ferroelectric lithium metaniobate by revTPSS (remark: doubtful: it includes the strain energy of another functional's geometry) -> formation enthalpy -2.41 eV per atom [measured: formation enthalpy = -1365.2 kJ/mol (hexagonal, 298 K)]
NaSn2As2 (space group No. 166) by MACE-MPA-0 (machine-learned potential) -> formation enthalpy -0.26 eV per atom
KAgO2 (space group No. 14) by PBE -> formation enthalpy -0.71 eV per atom
GeSiO4 (space group No. 31) by SevenNet-l3i5+D3(BJ) (machine-learned potential) -> formation enthalpy -2.20 eV per atom
CaZrSi2 (space group No. 38) by r²SCAN (remark: doubtful: it includes the strain energy of another functional's geometry) -> formation enthalpy -0.61 eV per atom
Sn3Ge3Se2STe3 (space group No. 8) by MACE-MPA-0 (machine-learned potential) -> formation enthalpy -0.26 eV per atom
NaBaGa3P4 (space group P-43m) by PBE -> formation enthalpy -0.12 eV per atom
LaSiGeNbO8 (space group No. 119) by PBEsol -> formation enthalpy -2.61 eV per atom
C40 TaSi2 (space group P6222) by PBEsol -> formation enthalpy -0.58 eV per atom [measured: formation enthalpy = -119.3 kJ/mol (hexagonal)]
GeSiN2O (space group No. 4) by LDA (remark: doubtful: it includes the strain energy of another functional's geometry) -> formation enthalpy -1.42 eV per atom
HfZr2CN2 (space group No. 156) by PET-OMat-S (machine-learned potential) -> formation enthalpy -1.57 eV per atom
wurtzite ZnO (space group P63mc) by PBEsol -> formation enthalpy -1.47 eV per atom [measured: formation enthalpy = -350.46 kJ/mol (single crystal, 298.15 K, calorimetry)]
Mo2SeS3, two-dimensional crystal by RPBE (remark: doubtful: it includes the strain energy of another functional's geometry) -> formation enthalpy -0.75 eV per atom
AlGa5As2Sb4 (space group No. 21) by PET-OMat-S (machine-learned potential) -> formation enthalpy -0.18 eV per atom
K2NaAlF6 (space group Fm-3m) by SevenNet-l3i5 (machine-learned potential) -> formation enthalpy -3.25 eV per atom
Tl2BiSbSe4 (space group No. 12) by PBEsol -> formation enthalpy -0.38 eV per atom
K2CdZnBi2 (space group No. 187) by PBE (remark: doubtful: it includes the strain energy of another functional's geometry) -> formation enthalpy -0.28 eV per atom
SnSi (space group No. 160) by r²SCAN (remark: doubtful: it includes the strain energy of another functional's geometry) -> formation enthalpy 0.23 eV per atom
MgZn4S5 (space group No. 82) by PBEsol+D3 (remark: doubtful: it includes the strain energy of another functional's geometry) -> formation enthalpy -0.93 eV per atom
K2MgZnF6 (space group Fm-3m) by LDA -> formation enthalpy -3.11 eV per atom
HfTi3N4 (space group No. 65) by revPBE -> formation enthalpy -1.77 eV per atom
In2Ga2BAlAs6 (space group No. 8) by PBEsol -> formation enthalpy -0.14 eV per atom
WMo2 (space group No. 164) by MACE-MPA-0 (machine-learned potential) -> formation enthalpy 0.00 eV per atom
chalcopyrite AISe by r²SCAN -> formation enthalpy -0.54 eV per atom [measured: formation enthalpy = -241.8 kJ/mol]
YTlGe (space group No. 63) by PBE -> formation enthalpy -0.39 eV per atom
Ba2Sn (space group No. 62) by PET-OMAD-S+D3(BJ) (machine-learned potential) (remark: doubtful: it relaxed to a cell whose proportions differ from the given one's by over 8%) -> formation enthalpy -0.69 eV per atom
ε-indium(II) selenide (space group No. 187) by LDA -> formation enthalpy -0.50 eV per atom [measured: InSe (phase not stated): formation enthalpy = -28 kcal/mol (298 K)]
AgAl3 (space group No. 12) by PET-OMat-S (machine-learned potential) -> formation enthalpy -0.02 eV per atom
diantimony triselenide (space group No. 62), two-dimensional crystal, 1L by r2SCAN+D3(BJ) (remark: doubtful: it includes the strain energy of another functional's geometry) -> formation enthalpy -0.17 eV per atom
In3AsP2 (space group No. 9) by AM05 (remark: doubtful: it includes the strain energy of another functional's geometry) -> formation enthalpy -0.21 eV per atom
Pd4Te3SeS4 (space group P1) by PBE (remark: doubtful: it includes the strain energy of another functional's geometry) -> formation enthalpy -0.19 eV per atom
LiYNCl (space group No. 160) by MACE-MPA-0 (machine-learned potential) -> formation enthalpy -1.58 eV per atom